Computed values

| crystal | symmetry | system | theory | remark | result | experiment |
|---|---|---|---|---|---|---|
| Mn6GaGe | P4/mmm | - | PET-OMat-S (machine-learned potential) | - | frequency of the lowest Γ-point optical mode (negative values denote imaginary frequencies) 128.6 cm⁻¹ | - |
| Nb3ZrSi4 | Pm | - | PET-MAD-S 1.6 (machine-learned potential) | - | frequency of the lowest Γ-point optical mode (negative values denote imaginary frequencies) 149.4 cm⁻¹ | - |
| 2H-gallium arsenide | - | - | GGA-PBEsol | - | frequency of the lowest Γ-point optical mode (negative values denote imaginary frequencies) 56.76 cm⁻¹ | - |
| BiScTi2O6 | R3 | - | SevenNet-0 (machine-learned potential) | doubtful: it relaxed to a cell whose proportions differ from the given one's by over 8% | frequency of the lowest Γ-point optical mode (negative values denote imaginary frequencies) 79.58 cm⁻¹ | - |
| BAs (boron arsenide) | P6_3/mmc | +1% biaxial strain in the (0001) plane, other dimensions held | GFN1-xTB (tight binding) | - | frequency of the lowest Γ-point optical mode (negative values denote imaginary frequencies) -188.0 cm⁻¹ | - |
| ordered Sn0.125Ge0.125Si0.75 | R3m | at 3 GPa | GGA-PBE | - | frequency of the lowest Γ-point optical mode (negative values denote imaginary frequencies) 77.77 cm⁻¹ | - |
| PtLa3 | P6_3/mmc | - | PET-OMat-S (machine-learned potential) | - | frequency of the lowest Γ-point optical mode (negative values denote imaginary frequencies) -67.41 cm⁻¹ | - |
| GeSiO4 | P21 | -1.5% biaxial strain in the (001) plane, other dimensions held | GGA-PBEsol | - | frequency of the lowest Γ-point optical mode (negative values denote imaginary frequencies) 67.61 cm⁻¹ | - |
| GaYO3 | C2/m | - | MACE-MPA-0+D3(BJ) (machine-learned potential) | - | frequency of the lowest Γ-point optical mode (negative values denote imaginary frequencies) 50.60 cm⁻¹ | - |
| ordered K2Te0.75Se0.25 | Pm-3m | - | PBE+D3(BJ) | - | frequency of the lowest Γ-point optical mode (negative values denote imaginary frequencies) 57.18 cm⁻¹ | - |
| zinc-blende CdSe | F-43m | +2% biaxial strain in the (001) plane | MACE-MPA-0 (machine-learned potential) | - | frequency of the lowest Γ-point optical mode (negative values denote imaginary frequencies) 139.7 cm⁻¹ | - |
| FePd | P-3m1 | - | PET-OMat-S (machine-learned potential) | - | frequency of the lowest Γ-point optical mode (negative values denote imaginary frequencies) -77.59 cm⁻¹ | - |
| AlN (aluminum nitride) | P-6m2 | at 3 GPa | r²SCAN | - | frequency of the lowest Γ-point optical mode (negative values denote imaginary frequencies) 318.9 cm⁻¹; direction-averaged optical dielectric constant 5.450 | AlN (P63mc) at ambient pressure: electronic permittivity 4.6 |
| Ag2NbOsO6 | R-3 | - | MACE-MPA-0 (machine-learned potential) | - | frequency of the lowest Γ-point optical mode (negative values denote imaginary frequencies) 65.37 cm⁻¹ | - |
| InS (indium monosulfide) | - | nanosheet, +1.5% uniaxial strain along a shortest lattice vector | GGA-PBEsol | - | frequency of the lowest Γ-point optical mode (negative values denote imaginary frequencies) 43.77 cm⁻¹ | - |
| SiC3O8 | C2 | - | GGA-PBEsol | - | frequency of the lowest Γ-point optical mode (negative values denote imaginary frequencies) 134.4 cm⁻¹ | - |
| Cd2MgSe2Te | P3m1 | - | GGA-PBE | - | frequency of the lowest Γ-point optical mode (negative values denote imaginary frequencies) 32.98 cm⁻¹ | - |
| LiC | Immm | +4.5% biaxial strain in the (001) plane | SCAN | - | frequency of the lowest Γ-point optical mode (negative values denote imaginary frequencies) 272.7 cm⁻¹ | - |
| BiSbSe2Te | - | nanosheet | PET-OMat-S (machine-learned potential) | - | frequency of the lowest Γ-point optical mode (negative values denote imaginary frequencies) 43.35 cm⁻¹ | - |
| LiBiSe3 | R-3c | - | PET-OMAD-S (machine-learned potential) | - | frequency of the lowest Γ-point optical mode (negative values denote imaginary frequencies) -79.42 cm⁻¹ | - |
| L21 SnCuRh2 | - | +1.2% biaxial strain in the (001) plane | GGA-PBEsol | - | frequency of the lowest Γ-point optical mode (negative values denote imaginary frequencies) 162.1 cm⁻¹ | - |
| SnZrSr2O6 | I4/m | -1.6% uniaxial strain along [001] | GGA-PBEsol | - | frequency of the lowest Γ-point optical mode (negative values denote imaginary frequencies) -98.63 cm⁻¹; direction-averaged optical dielectric constant 4.348; orientationally averaged refractive index in the long-wavelength limit 2.085; optical anisotropy Δn (ne − no) 0.032 | - |
| MgP2W2O10 | P1 | - | PET-OMat-S (machine-learned potential) | - | frequency of the lowest Γ-point optical mode (negative values denote imaginary frequencies) 80.75 cm⁻¹ | - |
| Na4SbNbAs4 | I222 | - | GGA-PBE | doubtful | frequency of the lowest Γ-point optical mode (negative values denote imaginary frequencies) 10.10 cm⁻¹ | - |